Simulation summary

According to RPBE at r2SCAN's lattice, the vacancy–hydrogen complex (Va_B–H_i) in cubic boron arsenide (charge state -2, approximately C_3v symmetry) (remark: the structure may be metastable in r2SCAN; may depend on the cell's size and k-points) has a d(H–As) at the defect of 1.532 Å.
At the ωB97M-V//ωB97X-D3(BJ) level, the protonolysis reaction AlH(CH3)(OH)(g) + H2O(g) → AlH(OH)2(g) + CH4(g) shows an Eckart tunneling correction factor for the highest transition state at 100 °C of 1, an Eckart tunneling correction factor for the highest transition state at 200 °C of 1, an Eckart tunneling correction factor for the highest transition state at 300 °C of 1 and an Eckart tunneling correction factor for the highest transition state at 400 °C of 1.
According to RPBE on rescaled r2SCAN geometries, a suspended (110)-oriented film, 0.62 nm in thickness, of Al2Sc (space group Fd-3m) (thickness 5 atomic layers, two Al-terminated surfaces, T = 300 K, I ∥ [1-10]) (remark: not checked against measurements; functionals differ widely on its moments) has a width-normalized ballistic conductance of 4.96 G₀/nm, a ballistic electrical conductance divided by cross-section area of 0.609 ×10¹⁵ S/m², an area-normalized ballistic conductance relative to bulk of 1.14 and a fraction of bulk conductivity at the same constant scattering time of 1.10.
According to RPBE on rescaled rev-vdW-DF2 geometries, Rh substituting for one Si atom in the outermost atomic layer of Si-terminated ZrSi2(021) (lattice constants c < a < b) (remark: the same calculation in rev-vdW-DF2 missed its lab check on pure metals) has a substitution energy of Rh for Si relative to bulk Rh and bulk Si of 0.34 eV and an E_seg (vs. equivalent site 5.6 Å deep, negative when this site is preferred) of -0.55 eV.